Within r²SCAN, MoTaN<sub>2</sub> in P-6m2 is found to have an E<sub>f</sub> of -0.82 eV atom⁻¹.
Within HSE06, SnIrMnHf in F-43m is found to have an E<sub>f</sub> of -0.30 eV atom⁻¹.
Within HSE06, CuMoSe4 in P-1 (P-1 order with 67% unlike pairs) (remark: doubtful: it includes the strain energy of another functional's geometry) is found to have an E<sub>f</sub> of -0.13 eV atom⁻¹.
Within r2SCAN-L, AlFe<sub>4</sub> in I4/m (remark: doubtful: it includes the strain energy of another functional's geometry) is found to have an E<sub>f</sub> of -0.11 eV atom⁻¹.
Au<sub>4</sub>CdCa<sub>3</sub>Ba<sub>3</sub> in Cm was studied in PBEsol, where its E<sub>f</sub> equals -0.57 eV atom⁻¹.
Within r²SCAN, Hf2Rh2Zn in Immm is found to have an E<sub>f</sub> of -0.73 eV atom⁻¹.
Within MACE-MPA-0 (machine-learned potential), Sc<sub>3</sub>MgS in Cmmm is found to have an E<sub>f</sub> of -0.69 eV atom⁻¹.
Ni<sub>3</sub>PtSr<sub>2</sub> in R-3m was studied in PBEsol, where its E<sub>f</sub> equals -0.24 eV atom⁻¹.
Within PET-OMAD-S (machine-learned potential), Pb<sub>7</sub>STe<sub>6</sub> in C2/m is found to have an E<sub>f</sub> of -0.39 eV atom⁻¹.
Within HSE06, Si<sub>2</sub>Te in Cmcm (remark: doubtful: it includes the strain energy of another functional's geometry) is found to have an E<sub>f</sub> of -0.01 eV atom⁻¹.
Within r2SCAN+D3(BJ), ZrTi<sub>3</sub>S<sub>3</sub>Se<sub>5</sub> in Cm is found to have an E<sub>f</sub> of -1.46 eV atom⁻¹.
Within WC, SrZrO3 in Cmcm (remark: doubtful: it includes the strain energy of another functional's geometry) is found to have an E<sub>f</sub> of -3.52 eV atom⁻¹. In the lab, SrZrO3 (Pnma) shows a formation enthalpy of -1778.2 kJ/mol (298 K).
Al<sub>4</sub>InP<sub>2</sub>As<sub>3</sub> in Imm2 was studied in LDA (remark: doubtful: it includes the strain energy of another functional's geometry), where its E<sub>f</sub> equals -0.46 eV atom⁻¹.
B<sub>2</sub>Al<sub>5</sub>As<sub>4</sub>P<sub>3</sub> in R3m was studied in PBEsol, where its E<sub>f</sub> equals -0.21 eV atom⁻¹.
Within r²SCAN, Na2PbZn2S4 in C2/m is found to have an E<sub>f</sub> of -0.95 eV atom⁻¹.
Within PBEsol, Y<sub>3</sub>B in R-3m is found to have an E<sub>f</sub> of 0.11 eV atom⁻¹.
Within r²SCAN, BaPb3O4 in P-62c is found to have an E<sub>f</sub> of -1.72 eV atom⁻¹.
NiGeS2 in P4/nmm was studied in rev-vdW-DF2, where its E<sub>f</sub> equals -0.18 eV atom⁻¹.
Hg<sub>2</sub>ZnSTe<sub>2</sub> in P3m1 was studied in PBEsol, where its E<sub>f</sub> equals -0.19 eV atom⁻¹.
Within r2SCAN+D3(BJ), Sr<sub>2</sub>TeCl<sub>2</sub> in R-3m is found to have an E<sub>f</sub> of -2.49 eV atom⁻¹.
AlV<sub>2</sub>N in P6<sub>3</sub>/mmc was studied in RPA@PBEsol (remark: doubtful: it includes the strain energy of another functional's geometry), where its E<sub>f</sub> equals -0.79 eV atom⁻¹.
Within PBEsol, Cu<sub>3</sub>TeF<sub>8</sub> in C222 is found to have an E<sub>f</sub> of -1.46 eV atom⁻¹.
Nb<sub>2</sub>S<sub>5</sub> in Pmma was studied in MACE-MPA-0 (machine-learned potential), where its E<sub>f</sub> equals -0.54 eV atom⁻¹.
Y<sub>2</sub>CuPSe<sub>2</sub> in I-4m2 was studied in r²SCAN, where its E<sub>f</sub> equals -1.25 eV atom⁻¹.
MnLiKO<sub>2</sub> in C2/m (FM) was studied in HSE06, where its E<sub>f</sub> equals -1.68 eV atom⁻¹.
KCoBa<sub>2</sub>N in P4/mmm was studied in PBEsol, where its E<sub>f</sub> equals 0.08 eV atom⁻¹.
Pb3HgZn3S7 in R3m was studied in PET-OMat-S (machine-learned potential), where its E<sub>f</sub> equals -0.46 eV atom⁻¹.
WGeO<sub>4</sub> in P-42<sub>1</sub>m was studied in r²SCAN, where its E<sub>f</sub> equals -1.83 eV atom⁻¹.
Within rVV10, SnCu<sub>5</sub>Mg in P4/mmm is found to have an E<sub>f</sub> of 0.04 eV atom⁻¹.
Within RPA@r2SCAN, Al<sub>2</sub>TeO<sub>6</sub> in P-31m is found to have an E<sub>f</sub> of -2.37 eV atom⁻¹.
Within HSE06, SrAu2 in P6/mmm (remark: doubtful: it includes the strain energy of another functional's geometry) is found to have an E<sub>f</sub> of -0.69 eV atom⁻¹.
InPt<sub>6</sub>Pd<sub>2</sub> in Imm2 was studied in PBEsol, where its E<sub>f</sub> equals -0.20 eV atom⁻¹.